N on O's site in amorphous In-Ga-Zn oxide (In:Ga:Zn = 1:1:2) (at an O site originally bonded to Ga at 1.86 Å, Ga at 1.88 Å, Zn at 1.99 Å) was studied in DFT-r2SCAN (remark: a learned potential made the glass; not checked against measurements, and a related check on crystals missed; a single hole may be bound too weakly; one site in one model; includes a lasting rearrangement of the glass; the holes would rather be in the valence band), where its transition level below conduction band (+1/0) equals 1.51 eV and its transition level above valence band (+1/0) equals -0.19 eV.

F_O in a-InGaZnO4 (at an O site originally bonded to Ga at 1.86 Å, In at 2.17 Å, Zn at 2.18 Å, Zn at 2.19 Å) was studied in DFT-r2SCAN (remark: a learned potential made the glass; not checked against measurements; one site in one model; in a larger cell the conduction band may take its electrons), where its transition level below conduction band (+1/-1) equals -0.74 eV.

interstitial O in amorphous In-Ga-Zn oxide (In:Ga:Zn = 1:3:2) (at a site where it rests at charge 0 as a peroxide ion, with O bonded to Ga at 1.87 Å, Zn at 2.06 Å, Zn at 2.44 Å, and O bonded to Zn at 1.94 Å, Zn at 1.99 Å) was studied in DFT-HSE06 (remark: a learned potential made the glass; not checked against measurements, and a related check on crystals missed; a single hole may be bound too weakly; one site in one model), where its transition level below conduction band (0/-1) equals 0.42 eV, its transition level below conduction band (-1/-2) equals 1.75 eV, its transition level above valence band (0/-1) equals 2.42 eV and its transition level above valence band (-1/-2) equals 1.09 eV.

Within DFT-r2SCAN, amorphous indium zinc oxide (In:Zn = 5:1 in atomic ratio) with interstitial oxygen (at a site where it rests at charge 0 as a peroxide ion, with O bonded to Zn at 2.05 Å, In at 2.30 Å, In at 2.37 Å, and O bonded to In at 2.12 Å, In at 2.23 Å, In at 2.39 Å) (remark: a learned potential made the glass; not checked against measurements, and a related check on crystals missed; a single hole may be bound too weakly; one site in one model; includes a lasting rearrangement of the glass; in a larger cell the conduction band may take its electrons) is found to have a transition level below conduction band (-1/-2) of -0.07 eV and a transition level above valence band (-1/-2) of 0.94 eV.

Within DD-PBE0, a substitutional fluorine impurity (F_O) in amorphous In-Ga-Zn-O of composition In:Ga:Zn = 2:1:3 (at an O site originally bonded to In at 2.05 Å, Zn at 2.16 Å, In at 2.28 Å, In at 2.29 Å) (remark: a learned potential made the glass; not checked against measurements; one site in one model; the ion has left its site, so it's more like an interstitial near a neutral vacancy) is found to have a transition level below conduction band (+1/-1) of -1.00 eV.

Within DD-PBE0, a substitutional nitrogen impurity (N_O) in amorphous In-Ga-Zn-O of composition In:Ga:Zn = 1:4:1 (at an O site originally bonded to Ga at 1.91 Å, Zn at 1.92 Å, In at 2.44 Å) (remark: a learned potential made the glass; not checked against measurements, and a related check on crystals missed; one site in one model) is found to have a transition level below conduction band (+1/-1) of 1.54 eV and a transition level above valence band (+1/-1) of 2.73 eV.

Within HSE06 (relaxed in HSE06), a substitutional nitrogen impurity (N_O) in amorphous In-Ga-Zn-O of composition In:Ga:Zn = 4:1:1 (at an O site originally bonded to Ga at 1.98 Å, Zn at 2.05 Å, In at 2.11 Å, In at 2.21 Å) (remark: a learned potential made the glass; not checked against measurements, and a related check on crystals missed; the RPA puts such levels lower in energy; one site in one model; may include the glass's own relaxation; includes a lasting rearrangement of the glass) is found to have a transition level below conduction band (+1/-1) of 0.55 eV.

F_O in amorphous Ga-Zn oxide (Ga:Zn = 1:1) (at an O site originally bonded to Ga at 1.92 Å, Ga at 1.96 Å, Zn at 2.00 Å, Zn at 2.21 Å) was studied in HSE06 (relaxed in HSE06) (remark: a learned potential made the glass; not checked against measurements; one site in one model; the ion has left its site, so it's more like an interstitial near a neutral vacancy), where its transition level below conduction band (+1/-1) equals -0.44 eV.

O_i in amorphous Ga2O3 (at a site where it rests at charge 0 as a peroxide ion, with O bonded to Ga at 1.93 Å, Ga at 2.05 Å, and O bonded to Ga at 1.85 Å, Ga at 2.02 Å) was studied in DD-PBE0 (remark: a learned potential made the glass; not checked against measurements, and a related check on crystals missed; a single hole may be bound too weakly; one site in one model), where its transition level below conduction band (0/-1) equals 1.98 eV, its transition level below conduction band (-1/-2) equals 2.73 eV, its transition level above valence band (0/-1) equals 2.98 eV and its transition level above valence band (-1/-2) equals 2.23 eV.

O interstitial in amorphous In-Ga-Zn-O (In:Ga:Zn = 2:1:1) (at a site where it rests at charge 0 as a peroxide ion, with O bonded to In at 2.25 Å, In at 2.27 Å, In at 2.28 Å, and O bonded to In at 2.15 Å, In at 2.59 Å) was studied in DD-PBE0 (remark: a learned potential made the glass; not checked against measurements, and a related check on crystals missed; a single hole may be bound too weakly; one site in one model; a lower form of another sort isn't counted), where its transition level below conduction band (0/-1) equals 1.40 eV, its transition level below conduction band (-1/-2) equals 1.85 eV, its transition level above valence band (0/-1) equals 1.93 eV and its transition level above valence band (-1/-2) equals 1.48 eV.

O_i in amorphous In2O3 (at a site where it rests at charge 0 as a peroxide ion, with O bonded to In at 2.20 Å, In at 2.49 Å, In at 2.58 Å, In at 2.65 Å, and O bonded to In at 2.21 Å, In at 2.27 Å, In at 2.31 Å) was studied in DFT-HSE06 (remark: a learned potential made the glass; not checked against measurements, and a related check on crystals missed; the RPA puts such levels lower in energy; one site in one model), where its transition level below conduction band (0/-2) equals 0.04 eV.

a substitutional chlorine impurity (Cl_O) in amorphous In-Ga-Zn-O of composition In:Ga:Zn = 1:2:1 (at an O site originally bonded to Zn at 1.93 Å, Zn at 1.94 Å, Zn at 2.01 Å, Ga at 2.02 Å) was studied in HSE06 (relaxed in HSE06) (remark: a learned potential made the glass; not checked against measurements; one site in one model), where its transition level below conduction band (+1/-1) equals -1.11 eV.

N_O in amorphous In-Zn oxide (In:Zn = 2:1) (mean over 3 sites with 3 In around the replaced O) was studied in DFT-HSE06 (remark: a learned potential made the glass; not checked against measurements, and a related check on crystals missed; the RPA puts such levels lower in energy), where its transition level below conduction band (+1/-1) equals 0.33 eV.

self-trapped holes (a peroxide at charge +2) in amorphous In-Zn oxide (In:Zn = 1:3) (on atoms within a few Å of an O site at the top of the valence band, originally bonded to Zn at 1.91 Å, Zn at 1.93 Å, Zn at 1.97 Å, Zn at 2.18 Å) was studied in DD-PBE0 (remark: a learned potential made the glass; not checked against measurements, and a related check on crystals missed; one site in one model), where its transition level below conduction band (+2/0) equals 1.45 eV and its transition level above valence band (+2/0) equals 1.33 eV.

Within HISS, a substitutional nitrogen impurity (N_O) in amorphous In-Ga-Zn-O of composition In:Ga:Zn = 1:1:4 (at an O site originally bonded to Ga at 1.84 Å, Zn at 1.99 Å, In at 2.18 Å, Zn at 2.25 Å) (remark: a learned potential made the glass; not checked against measurements, and a related check on crystals missed; a single hole may be bound too weakly; one site in one model) is found to have a transition level below conduction band (+1/0) of 1.96 eV, a transition level below conduction band (0/-1) of 1.30 eV, a transition level above valence band (+1/0) of 1.25 eV and a transition level above valence band (0/-1) of 1.91 eV.

Within dielectric-dependent range-separated hybrid r2SCAN, iodine adatom on free-standing monolayer hexagonal BN (remark: the conduction band edge is a weakly bound state; such values missed their lab check) is found to have a transition level below conduction band (+1/0) of 6.97 eV and a transition level below conduction band (0/-1) of 3.72 eV.

Within HSE06 (relaxed in HSE06), amorphous indium gallium oxide (In:Ga = 1:1 in atomic ratio) with interstitial hydrogen (180-atom sample no. 4) (remark: a learned potential made the glass; not checked against measurements; the RPA puts such levels lower in energy) is found to have a transition level below conduction band (+1/-1, between each charge's most stable site, counting only the hydride at -1) of -0.84 eV and a transition level below conduction band (+1/-1, between each charge's most stable site) of -0.24 eV.

Within DFT-r2SCAN, F_O in amorphous In-Ga oxide (In:Ga = 1:2) (at an O site originally bonded to Ga at 1.94 Å, Ga at 1.97 Å, In at 2.19 Å) (remark: a learned potential made the glass; not checked against measurements; one site in one model; includes a lasting rearrangement of the glass) is found to have a transition level below conduction band (+1/-1) of -1.12 eV.

N on O's site in amorphous Ga-Zn oxide (Ga:Zn = 5:1) (at an O site originally bonded to Ga at 1.84 Å, Ga at 1.86 Å, Zn at 2.03 Å) was studied in DFT-r2SCAN (remark: a learned potential made the glass; not checked against measurements, and a related check on crystals missed; a single hole may be bound too weakly; one site in one model), where its transition level below conduction band (+1/0) equals 1.69 eV, its transition level below conduction band (0/-1) equals 1.28 eV, its transition level above valence band (+1/0) equals 0.69 eV and its transition level above valence band (0/-1) equals 1.11 eV.

Within DFT-HSE06, O vacancy in amorphous In–Ga–Zn–O with a cation ratio In:Ga:Zn of 3:1:1 (mean over 4 sites with 3 In around the O site) (remark: a learned potential made the glass; not checked against measurements; the RPA puts such levels lower in energy; leaves out sites that trap nothing; some of its traps are shallow in r2SCAN, and may ionise in a larger cell) is found to have a transition level below conduction band (+2/0) of -0.19 eV and a transition level below conduction band (+2/0, after any downhill hop at each charge) of -0.37 eV.

amorphous indium gallium oxide (In:Ga = 3:1 in atomic ratio) with interstitial hydrogen (180-atom sample no. 3) was studied in HISS (remark: a learned potential made the glass; not checked against measurements), where its transition level below conduction band (+1/-1, between each charge's most stable site, counting only the hydride at -1) equals -0.92 eV and its transition level below conduction band (+1/-1, between each charge's most stable site) equals -0.68 eV.

Within DD-PBE0, an interstitial O2 molecule in 2:3:1 amorphous In-Ga-Zn oxide (ratio In:Ga:Zn) (at a site beside a void where it rests at charge 0 as a triplet O2 molecule, with O bonded to no metal, and O bonded to no metal) (remark: a learned potential made the glass; not checked against measurements, and a related check on crystals missed; one site in one model; includes a lasting rearrangement of the glass) is found to have a transition level below conduction band (0/-1) of 1.06 eV and a transition level below conduction band (-1/-2) of 1.09 eV.

self-trapped holes (a peroxide at charge +2) in amorphous In-Ga-Zn oxide (In:Ga:Zn = 4:2:3) (on atoms within a few Å of an O site at the top of the valence band, originally bonded to In at 2.10 Å, In at 2.11 Å, In at 2.17 Å, Zn at 2.34 Å) was studied in HISS (remark: a learned potential made the glass; not checked against measurements, and a related check on crystals missed; a single hole may be bound too weakly; one site in one model), where its transition level below conduction band (+2/+1) equals 1.78 eV, its transition level below conduction band (+1/0) equals 2.21 eV, its transition level above valence band (+2/+1) equals 1.53 eV and its transition level above valence band (+1/0) equals 1.10 eV.

amorphous indium zinc oxide (In:Zn = 1:1 in atomic ratio) with interstitial hydrogen (162-atom sample no. 2) was studied in HSE06 (relaxed in HSE06) (remark: a learned potential made the glass; not checked against measurements; the RPA puts such levels lower in energy; the trap may ionise in a larger cell), where its transition level below conduction band (+1/-1, between each charge's most stable site) equals -0.65 eV.

H interstitial in amorphous In-Ga-Zn-O (In:Ga:Zn = 3:1:2) (mean over sites) was studied in DD-PBE0 (remark: a learned potential made the glass; not checked against measurements), where its transition level below conduction band (+1/-1, counting only the hydride at -1) equals -0.78 eV.

Within DD-PBE0, H interstitial in amorphous In-Ga-Zn-O (In:Ga:Zn = 2:2:1) (168-atom sample no. 7) (remark: a learned potential made the glass; not checked against measurements) is found to have a transition level below conduction band (+1/-1, between each charge's most stable site, counting only the hydride at -1) of -0.47 eV and a transition level below conduction band (+1/-1, between each charge's most stable site) of -0.11 eV.

Within DD-PBE0, amorphous indium gallium oxide (In:Ga = 2:1 in atomic ratio) with interstitial hydrogen (180-atom sample no. 5) (remark: a learned potential made the glass; not checked against measurements) is found to have a transition level below conduction band (+1/-1, between each charge's most stable site, counting only the hydride at -1) of -0.72 eV and a transition level below conduction band (+1/-1, between each charge's most stable site) of -0.53 eV.

a substitutional fluorine impurity (F_O) in amorphous In-Ga-Zn-O of composition In:Ga:Zn = 1:3:6 (at an O site originally bonded to Ga at 1.82 Å, Ga at 1.90 Å, Zn at 2.02 Å) was studied in HISS (remark: a learned potential made the glass; not checked against measurements; one site in one model; a lower form of another sort isn't counted), where its transition level below conduction band (+1/-1) equals -0.24 eV.

Within DD-PBE0, an interstitial O2 molecule in 3:2:1 amorphous In-Ga-Zn oxide (ratio In:Ga:Zn) (at a site beside a void where it rests at charge 0 as a triplet O2 molecule, with O bonded to Zn at 2.36 Å, and O bonded to no metal) (remark: a learned potential made the glass; not checked against measurements, and a related check on crystals missed; one site in one model) is found to have a transition level below conduction band (0/-2) of 0.92 eV, a transition level below conduction band (0/-1) of 0.96 eV and a transition level below conduction band (-1/-2) of 0.88 eV.

amorphous indium tin oxide (In:Sn = 9:1 in atomic ratio) with interstitial hydrogen (153-atom sample no. 5) was studied in DFT-r2SCAN (remark: a learned potential made the glass; not checked against measurements; the RPA puts such levels lower in energy), where its transition level below conduction band (+1/-1, between each charge's most stable site, counting only the hydride at -1) equals -1.66 eV.

Within HSE06 (relaxed in HSE06), interstitial O in amorphous In-Ga-Zn oxide (In:Ga:Zn = 2:1:2) (at a site where it rests at charge 0 as a peroxide ion, with O bonded to Ga at 1.93 Å, In at 2.32 Å, In at 2.50 Å, and O bonded to Ga at 1.99 Å, Zn at 2.05 Å) (remark: a learned potential made the glass; not checked against measurements, and a related check on crystals missed; the RPA puts such levels lower in energy; one site in one model; includes a lasting rearrangement of the glass) is found to have a transition level below conduction band (0/-2) of 0.71 eV.

Within DFT-r2SCAN, H interstitial in amorphous In-Ga-Zn-O (In:Ga:Zn = 5:1:3) (168-atom sample no. 1) (remark: a learned potential made the glass; not checked against measurements; the RPA puts such levels lower in energy) is found to have a transition level below conduction band (+1/-1, between each charge's most stable site, counting only the hydride at -1) of -1.02 eV and a transition level below conduction band (+1/-1, between each charge's most stable site) of -1.02 eV.